First-principles data

When Cu3 P1 S1 Se3 [Cm] is calculated with r2SCAN meta-GGA, the effective mass of electrons is 0.37 m_0. When Al1 In1 Te4 Zn1 [I-4] is calculated with GAM, the effective mass of electrons is 0.15 m_0. We ran HSE06 hybrid DFT on KAuCdS2 [P2/c] (+0.5% uniaxial strain along [100]) and found that its effective mass of electrons is 0.41 m_0. We ran rVV10 on Se3 Te1 W2 [R3m] (remark: doubtful) and found that its effective mass of electrons is 0.50 m_0. We ran GGA-PBEsol on Se1 Te4 Zn5 [Cm] (+1% uniaxial strain parallel to [001]) and found that its effective mass of electrons is 0.08 m_0. When As2S3 [P21/m] is calculated with SOGGA11, the effective mass of electrons is 0.14 m_0. When Na1 Nb1 O6 W1 [P-421m] is calculated with r2SCAN meta-GGA (remark: doubtful), the effective mass of electrons is 0.90 m_0. When C4H6O2 [Fdd2] is calculated with TM, the effective mass of electrons is 1.64 m_0.